Calculated properties

PET-OMat-S (machine-learned potential) run on Ti8Mn4BeOs3 in Pm-3m finished: E_f = -0.44 eV per atom